Simulation summary

- orthorhombic Pb5Sn2Se7 (Immm, no. 71), Immm order with 29% unlike pairs: BLYP (remark: doubtful: it includes the strain energy of another functional's geometry) energy relative to the Immm order with 43% unlike pairs -0.132 meV/atom